Computed values

formula  system  theory  remark  mole fraction in the saturated vapor at a total pressure of 1 Torr
gaseous Al2(hmds)2(Me)2(NH2)2 in the saturated vapor over solid Al2(hmds)2(Me)2(NH2)2  molecular crystal, space group P21/c, 2 formula units per primitive cell, hypothetical packing copied from the Ga analogue  rev-vdW-DF2  this method missed its lab check on differences between like compounds; melting and decomposition are ignored; this method overstates metal-organics' vapor pressures, on average over tenfold; a very soft mode may overstate the entropy and pressure; this functional's sublimation energies depend on the pseudopotentials  1
gaseous CuC10H19N2 in the saturated vapor over solid Cu2(C10H19N2)2 (C10H19N2 has SMILES CC(C)(C)N=C1CCC(C)(C)[N-]1)  molecular crystal, space group P21/c, 2 formula units per primitive cell  r2SCAN-D4//rev-vdW-DF2  the same calculation in rev-vdW-DF2 missed its lab check on differences between like compounds; melting and decomposition are ignored; this method overstates metal-organics' vapor pressures, on average over tenfold  3.2e-20
gaseous Ba2(C9H19N4)4 in the saturated vapor over solid Ba2(C9H19N4)4 (C9H19N4 has SMILES CC(=CC(C)=NN(C)C)[N-]N(C)C)  molecular crystal, space group P1̄, Z = 1 in the primitive cell  r2SCAN-D4//rev-vdW-DF2  the same calculation in rev-vdW-DF2 missed its lab check on differences between like compounds; melting and decomposition are ignored; this method overstates metal-organics' vapor pressures, on average over tenfold; a very soft mode may overstate the entropy and pressure  0.00032
gaseous CuC3F5O2 in the saturated vapor over solid Cu4(C3F5O2)4 (C3F5O2 has SMILES O=C([O-])C(F)(F)C(F)(F)F)  molecular crystal, space group P-1, 2 formula units per primitive cell, an ordered model of a disordered crystal  r2SCAN-D4//rev-vdW-DF2  the same calculation in rev-vdW-DF2 missed its lab check on differences between like compounds; melting and decomposition are ignored; this method overstates metal-organics' vapor pressures, on average over tenfold; the crystal's bond lengths may be wrong, to judge by measurements; a very soft mode may overstate the entropy and pressure  7.4e-15
gaseous Cd2Br4 in the saturated vapor over solid CdBr2  layered crystal, P63mc, 2 formula units in the primitive cell  r2SCAN-D4//rev-vdW-DF2  the same calculation in rev-vdW-DF2 missed its lab check on differences between like compounds; melting and decomposition are ignored  0.0098
gaseous VC12H28O4 in the saturated vapor over solid V2(OiPr)8  molecular crystal, space group P1̄, Z = 1 in the primitive cell  r2SCAN-D4//rev-vdW-DF2  the same calculation in rev-vdW-DF2 missed its lab check on differences between like compounds; melting and decomposition are ignored; this method overstates metal-organics' vapor pressures, on average over tenfold  1
gaseous TiC17H35NO5 in the saturated vapor over solid Ti2(C8H14NO2)2(OiPr)6 (C8H14NO2 has SMILES COCCN=C(C)C=C(C)[O-])  molecular crystal, space group P-1, 1 formula unit per primitive cell, hypothetical packing copied from the Zr analogue  PBE0-D4//rev-vdW-DF2  the same calculation in rev-vdW-DF2 missed its lab check on differences between like compounds; melting and decomposition are ignored; this method overstates metal-organics' vapor pressures, on average over tenfold; a very soft mode may overstate the entropy and pressure  1
gaseous TiC10H27N3Si in the saturated vapor over solid Ti2(C6H15NSi)2(NMe2)4 (C6H15NSi has SMILES CC[Si]([N-2])(CC)CC)  molecular crystal, space group P21/c, Z = 2 in the primitive cell  rev-vdW-DF2  this method missed its lab check on differences between like compounds; melting and decomposition are ignored; this method overstates metal-organics' vapor pressures, on average over tenfold; this functional's sublimation energies depend on the pseudopotentials  2.2e-12
gaseous BiF5 in the saturated vapor over solid BiF5  chain structure, space group I4/m, 1 formula unit per primitive cell  r2SCAN+rVV10//rev-vdW-DF2  the same calculation in rev-vdW-DF2 missed its lab check on differences between like compounds; melting and decomposition are ignored; the crystal's bond lengths may be wrong, to judge by measurements  0.15
gaseous Au2(C10H17N2)2 in the saturated vapor over solid Au2(C10H17N2)2 (C10H17N2 has SMILES CC1(C)CC2CC(C)(C)[N-]C2=N1)  molecular crystal of Pbca symmetry, primitive cell containing 4 formula units  r2SCAN-D4//rev-vdW-DF2  the same calculation in rev-vdW-DF2 missed its lab check on differences between like compounds; melting and decomposition are ignored; this method overstates metal-organics' vapor pressures, on average over tenfold  1
gaseous Al3(C6H18PSi2)3H6 in the saturated vapor over solid Al3(C6H18PSi2)3H6 (C6H18PSi2 has SMILES C[Si](C)(C)[P-][Si](C)(C)C)  molecular crystal, space group P63  rev-vdW-DF2  this method missed its lab check on differences between like compounds; melting and decomposition are ignored; this method overstates metal-organics' vapor pressures, on average over tenfold; this functional's sublimation energies depend on the pseudopotentials  1
gaseous GaC6H16NO in the saturated vapor over solid Ga2(C2H6NO)2(Et)4 (C2H6NO has SMILES NCC[O-])  hypothetical P21/c molecular crystal with 2 formula units in the primitive cell, packing taken from the Al analog  r2SCAN-D4//rev-vdW-DF2  the same calculation in rev-vdW-DF2 missed its lab check on differences between like compounds; melting and decomposition are ignored; this method overstates metal-organics' vapor pressures, on average over tenfold; the molecule's bonding changes as it leaves the crystal  0.11
gaseous GaC7H10N in the saturated vapor over solid Ga2(C5H4N)2(Me)4 (C5H4N has SMILES [c-]1ccccn1)  molecular crystal, space group C2/c, 4 formula units per primitive cell, an ordered model of a disordered crystal  rev-vdW-DF2  this method missed its lab check on differences between like compounds; melting and decomposition are ignored; this method overstates metal-organics' vapor pressures, on average over tenfold; this functional's sublimation energies depend on the pseudopotentials  1.5e-05
gaseous AgC10H19N2 in the saturated vapor over solid Ag2(C10H19N2)2 (C10H19N2 has SMILES CC(C)(C)N=C1CCC(C)(C)[N-]1)  molecular crystal, space group P21/c, Z = 2 in the primitive cell  rev-vdW-DF2  this method missed its lab check on differences between like compounds; melting and decomposition are ignored; this method overstates metal-organics' vapor pressures, on average over tenfold; a very soft mode may overstate the entropy and pressure; this functional's sublimation energies depend on the pseudopotentials  1.9e-10